the Bethe-Salpeter equation (on r2SCAN's bands) predicts that NaZn$_{2}$(HPO$_{4}$)(PO$_{4}$) in P$\bar{1}$, triclinic has a Bethe-Salpeter binding energy E$_{b}$ of the first singlet exciton of 1.047 eV, a singlet–triplet exchange splitting of the lowest exciton of 225.8 meV, a lowest bright exciton oscillator strength for optimally polarised light of 0.4 per nm³, a first bright exciton's total oscillator strength of 0.13 per nm³, an offset above S$_{1}$ of the lowest singlet exciton that is not optically dark of 112 meV and a first bright exciton energy above S$_{1}$ of 296 meV. the Bethe-Salpeter equation (on r2SCAN's bands) predicts that Si$_{3}$O$_{6}$S in Cm, monoclinic has a Bethe-Salpeter binding energy E$_{b}$ of the first singlet exciton of 3.017 eV, an offset above S$_{1}$ of the lowest singlet exciton that is not optically dark of 560 meV and a singlet–triplet exchange splitting of the lowest exciton of 1213.3 meV. the Bethe-Salpeter equation (on r2SCAN's bands) gives Be$_{2}$BCON$_{3}$ in P1, triclinic a Bethe-Salpeter binding energy E$_{b}$ of the first singlet exciton of 1.027 eV, a first bright exciton energy above S$_{1}$ of 0.000 meV, an offset above S$_{1}$ of the lowest singlet exciton that is not optically dark of 0.000 meV, a first bright exciton's total oscillator strength of 7.25 per nm³, a lowest bright exciton oscillator strength for optimally polarised light of 21.8 per nm³ and a singlet–triplet exchange splitting of the lowest exciton of 569.7 meV. the Bethe-Salpeter equation (on r2SCAN's bands) gives Sr$_{2}$BiCoTi$_{2}$O$_{9}$ in P$\bar{3}$m1, trigonal a Bethe-Salpeter binding energy E$_{b}$ of the first singlet exciton of 1.185 eV, an offset above S$_{1}$ of the lowest singlet exciton that is not optically dark of 1010 meV and a singlet–triplet exchange splitting of the lowest exciton of 667.9 meV. the Bethe-Salpeter equation (on r2SCAN's bands) gives SrCu$_{2}$O$_{4}$ in Fmmm, orthorhombic a Bethe-Salpeter binding energy E$_{b}$ of the first singlet exciton of 1.353 eV, a first bright exciton energy above S$_{1}$ of 924 meV, an offset above S$_{1}$ of the lowest singlet exciton that is not optically dark of 924 meV, a first bright exciton's total oscillator strength of 0.42 per nm³, a lowest bright exciton oscillator strength for optimally polarised light of 1.2 per nm³ and a singlet–triplet exchange splitting of the lowest exciton of 588.5 meV. the Bethe-Salpeter equation (on r2SCAN's bands) gives MgBr$_{2}$·6H$_{2}$O in C2/m, monoclinic (gap: G0W0) a Bethe-Salpeter binding energy E$_{b}$ of the first singlet exciton of 0.951 eV, a first bright exciton energy above S$_{1}$ of 0.000 meV, an offset above S$_{1}$ of the lowest singlet exciton that is not optically dark of 0.000 meV, a first bright exciton's total oscillator strength of 1.51 per nm³, a lowest bright exciton oscillator strength for optimally polarised light of 4.5 per nm³ and a singlet–triplet exchange splitting of the lowest exciton of 146.2 meV. the Bethe-Salpeter equation (on r2SCAN's bands) predicts that Sb$_{2}$O$_{2}$(SO$_{4}$) in C2/c, monoclinic (gap: G0W0) has a Bethe-Salpeter binding energy E$_{b}$ of the first singlet exciton of 0.932 eV, a first bright exciton energy above S$_{1}$ of 234 meV, an offset above S$_{1}$ of the lowest singlet exciton that is not optically dark of 234 meV, a first bright exciton's total oscillator strength of 0.36 per nm³, a lowest bright exciton oscillator strength for optimally polarised light of 1.1 per nm³ and a singlet–triplet exchange splitting of the lowest exciton of 529.0 meV. the Bethe-Salpeter equation (on r2SCAN's bands) predicts that Sc$_{2}$(SeO$_{3}$)$_{3}$ in P6$_{3}$/m, hexagonal has a Bethe-Salpeter binding energy E$_{b}$ of the first singlet exciton of 1.074 eV, a first bright exciton energy above S$_{1}$ of 78 meV and an offset above S$_{1}$ of the lowest singlet exciton that is not optically dark of 78 meV. the Bethe-Salpeter equation (on r2SCAN's bands) gives SbAs$_{9}$Cl$_{26}$ in P1, triclinic a Bethe-Salpeter binding energy E$_{b}$ of the first singlet exciton of 0.857 eV, a singlet–triplet exchange splitting of the lowest exciton of 323.1 meV, a lowest bright exciton oscillator strength for optimally polarised light of 0.7 per nm³, a first bright exciton's total oscillator strength of 0.23 per nm³, an offset above S$_{1}$ of the lowest singlet exciton that is not optically dark of 451 meV and a first bright exciton energy above S$_{1}$ of 451 meV. the Bethe-Salpeter equation (on r2SCAN's bands) predicts that CsCl$_{3}$ in R$\bar{3}$m, rhombohedral has a Bethe-Salpeter binding energy E$_{b}$ of the first singlet exciton of 2.614 eV, a singlet–triplet exchange splitting of the lowest exciton of 634.8 meV, a lowest bright exciton oscillator strength for optimally polarised light of 12.9 per nm³, a first bright exciton's total oscillator strength of 4.30 per nm³, an offset above S$_{1}$ of the lowest singlet exciton that is not optically dark of 1763 meV and a first bright exciton energy above S$_{1}$ of 1763 meV. the Bethe-Salpeter equation (on r2SCAN's bands) gives Te$_{2}$O$_{5}$ in C2/c, monoclinic a Bethe-Salpeter binding energy E$_{b}$ of the first singlet exciton of 0.604 eV, a first bright exciton energy above S$_{1}$ of 0.000 meV, an offset above S$_{1}$ of the lowest singlet exciton that is not optically dark of 0.000 meV, a first bright exciton's total oscillator strength of 0.83 per nm³, a lowest bright exciton oscillator strength for optimally polarised light of 2.5 per nm³ and a singlet–triplet exchange splitting of the lowest exciton of 261.1 meV. the Bethe-Salpeter equation (on r2SCAN's bands) predicts that Ba6Y2CoTa3O18 in R-3 has a Bethe-Salpeter binding energy E$_{b}$ of the first singlet exciton of 2.490 eV, a first bright exciton energy above S$_{1}$ of 2441 meV, an offset above S$_{1}$ of the lowest singlet exciton that is not optically dark of 2006 meV, a first bright exciton's total oscillator strength of 0.19 per nm³, a lowest bright exciton oscillator strength for optimally polarised light of 0.6 per nm³ and a singlet–triplet exchange splitting of the lowest exciton of 672.0 meV. the Bethe-Salpeter equation (on r2SCAN's bands) gives α-MoO3 in Pnma a Bethe-Salpeter binding energy E$_{b}$ of the first singlet exciton of 1.033 eV, a singlet–triplet exchange splitting of the lowest exciton of 242.0 meV, a lowest bright exciton oscillator strength for optimally polarised light of 0.3 per nm³, a first bright exciton's total oscillator strength of 0.10 per nm³, an offset above S$_{1}$ of the lowest singlet exciton that is not optically dark of 3 meV and a first bright exciton energy above S$_{1}$ of 3 meV. the Bethe-Salpeter equation (on r2SCAN's bands) gives K2Cu3S2F in R-3m a Bethe-Salpeter binding energy E$_{b}$ of the first singlet exciton of 0.343 eV, a first bright exciton energy above S$_{1}$ of 0.000 meV, an offset above S$_{1}$ of the lowest singlet exciton that is not optically dark of 0.000 meV, a first bright exciton's total oscillator strength of 2.23 per nm³, a lowest bright exciton oscillator strength for optimally polarised light of 3.3 per nm³ and a singlet–triplet exchange splitting of the lowest exciton of 25.6 meV. the Bethe-Salpeter equation (on r2SCAN's bands) gives KMgHF$_{2}$ in P2/m, monoclinic a Bethe-Salpeter binding energy E$_{b}$ of the first singlet exciton of 1.361 eV, a first bright exciton energy above S$_{1}$ of 0.000 meV, an offset above S$_{1}$ of the lowest singlet exciton that is not optically dark of 0.000 meV, a first bright exciton's total oscillator strength of 4.12 per nm³, a lowest bright exciton oscillator strength for optimally polarised light of 12.4 per nm³ and a singlet–triplet exchange splitting of the lowest exciton of 696.2 meV. the Bethe-Salpeter equation (on r2SCAN's bands) gives ZnSnO$_{2}$ in Pca2$_{1}$, orthorhombic a Bethe-Salpeter binding energy E$_{b}$ of the first singlet exciton of 0.290 eV, a first bright exciton energy above S$_{1}$ of 0.000 meV, an offset above S$_{1}$ of the lowest singlet exciton that is not optically dark of 0.000 meV, a first bright exciton's total oscillator strength of 0.95 per nm³ and a lowest bright exciton oscillator strength for optimally polarised light of 2.8 per nm³.